Computed values

[r2SCAN] Na3Ce3TiS8 in R-3m: density of states at the Fermi level = 0.46 per eV per atom
[r²SCAN+rVV10] Cs3CaGe2Cl9 in P-3m1: occupied Cl 3p band center relative to the valence band maximum = -2.90 eV
[r2SCAN] Sc2HfGaC (scandium hafnium gallium carbide) in P4/mmm, no. 123: occupation n_3d per Sc atom = 1.8, scandium 3d band centre (filled states only, Fermi level at zero) = -2.33 eV, occupation n_5d per Hf atom = 2.9, hafnium 5d band centre (filled states only, Fermi level at zero) = -2.59 eV, occupation n_4s per Ga atom = 1.2, gallium 4s band centre (filled states only, Fermi level at zero) = -6.66 eV
[r2SCAN] Ca-Ag-Al-Sn compound Ca2Ag3Al4Sn in P-4m2, no. 115: occupation n_4d per Ag atom = 9.8, silver 4d band centre (filled states only, Fermi level at zero) = -5.61 eV, occupation n_3p per Al atom = 2.6, aluminum 3p band centre (filled states only, Fermi level at zero) = -2.72 eV, occupation n_5s per Sn atom = 1.3, tin 5s band centre (filled states only, Fermi level at zero) = -8.04 eV